Calculated properties

With r²SCAN+rVV10, we obtain for Ca3SbP (Pmma, No. 51) a nearest-neighbour Ca–P distance of 2.71 Å and a nearest-neighbour Ca–Sb distance of 3.21 Å.

With r²SCAN+rVV10, we obtain for Cs6AmS4 (P6_3mc, No. 186) a nearest-neighbour Am–S distance of 2.76 Å and a nearest-neighbour Cs–S distance of 3.43 Å.

Calculations on Sr3TiGe2O9 (P-3m1, No. 164) with DFT (r2SCAN) yield a nearest-neighbour Ge–O distance of 1.89 Å, a nearest-neighbour Ti–O distance of 1.95 Å and a nearest-neighbour Sr–O distance of 2.70 Å.

With DFT (r2SCAN), we obtain for CaLa8S12 (Cc, No. 9) a nearest-neighbour Ca–S distance of 2.89 Å and a nearest-neighbour La–S distance of 2.92 Å.